PBEsol predicts that LaRu2As2 [I4/mmm] (r2SCAN structure) has a specific Sharvin conductance, (001) plane of 0.685 ×10¹⁵ S/m², a specific Sharvin conductance, (100) plane of 0.382 ×10¹⁵ S/m², a specific Sharvin conductance, (110) plane of 0.365 ×10¹⁵ S/m², a specific Sharvin conductance, (101) plane of 0.445 ×10¹⁵ S/m² and a specific Sharvin conductance, (111) plane of 0.409 ×10¹⁵ S/m². r2SCAN gives an O atom (bonded to 1 In, 1 Ga and 1 Zn; 3.44 Å from the defect) at an O vacancy (charge 0; the missing O was bonded to 1 In and 3 Zn; nearest metals Zn at 1.5 Å, Zn at 1.7 Å, Zn at 1.8 Å, In at 2.3 Å and Zn at 3.3 Å) in a-InGaZnO (In:Ga:Zn = 1:1:4) (remark: such values missed their lab check; a learned potential made the glass) a C_Q(¹⁷O) of 5.24 MHz and a η$_Q$ of 0.45. LDA on r2SCAN geometries gives slip by 1/2[1-10] on (111) in ZnSe [F-43m] (in the shuffle set, under 2% compressive biaxial strain in the plane) (remark: not checked against measurements) an unstable stacking fault energy γ$_{usf}$ with in-plane relaxation also allowed of 709 mJ/m². transition-state theory on HSE06-D3(BJ)//r2SCAN+rVV10 with a ωB97M-V cluster correction predicts that the etch step (*Ge)(*Si)(*SiCl)SiCl + HCl(g) → (*Ge)(*SiCl)SiCl2 + *SiH (HCl breaking the Si-Si back bond; Ge in place of one of the site's Si neighbours) on (100) silicon with a 2×1 dimer reconstruction and every dimer atom singly Cl-terminated (periodic slab with a lateral area of 1.18 nm²) (remark: r2SCAN+rVV10 missed its lab check on barriers; a higher saddle may lie on the way) has a log10 of the rate of passage through the TS in s⁻¹ per free site from the gas-phase reactant at 1 Torr and 25 °C of -25.3, a log10 of the rate of passage through the TS in s⁻¹ per free site from the gas-phase reactant at 1 Torr and 250 °C of -13.2, a log10 of the rate of passage through the TS in s⁻¹ per free site from the gas-phase reactant at 1 Torr and 600 °C of -6.7, a log10 of the rate constant in s⁻¹ for reaction from the adsorbed state at 25 °C of -19.5 and a log10 of the rate constant in s⁻¹ for reaction from the adsorbed state at 250 °C of -6.6. RPBE + Boltzmann transport gives Li [#225] an intrinsic (phonon-limited) resistivity ρ at 295 K of 9.08 micro-ohm cm, an intrinsic (phonon-limited) resistivity ρ at 373 K of 11.7 micro-ohm cm and an intrinsic (phonon-limited) resistivity ρ at 673 K of 21.1 micro-ohm cm. transition-state theory on rev-vdW-DF2//r2SCAN+rVV10 predicts that MoO2Cl2 adsorbed on a full inhibitor layer of (dimethylamino)trimethylsilane (bound by SiMe3(NMe2) → SiC5H14N* + ½ H2; 1.8 per nm²), less one molecule per cell, on clean (111) surface of platinum (lateral cell area: 1.67 nm²) (remark: not checked against measurements; with estimated vibrations) has an Arrhenius desorption activation energy of the intact molecule at 400 °C of 1.07 eV, a log10(k$_{des}$/s⁻¹) for molecular desorption at 250 °C of 7.0, a log10(k$_{des}$/s⁻¹) for molecular desorption at 400 °C of 9.3 and a log10(k$_{des}$/s⁻¹) for molecular desorption at 550 °C of 10.8. RPBE//rev-vdW-DF2 predicts that the reaction 1/2 [RuCl4]2(g) + 4 HI(g) → Ru(s) + 2 I2(g) + 4 HCl(g) (remark: this method missed its lab check, putting depositions too far uphill) has a reaction energy without zero-point or thermal corrections of -1.45 eV, a Gibbs free energy of reaction at 200 °C and 1 bar partial pressure of each gas of -2.25 eV, a Gibbs free energy of reaction at 300 °C and 1 bar partial pressure of each gas of -2.42 eV and a Gibbs free energy of reaction at 400 °C and 1 bar partial pressure of each gas of -2.60 eV. ωB97M-V//ωB97X-D3(BJ) predicts that the gas-phase dissociative electron attachment e⁻ + StBu → tBu + S⁻ (parent molecule: tert-butanethiyl radical) (remark: not checked against measurements) has a thermochemical threshold at 0 K of 0.86 eV.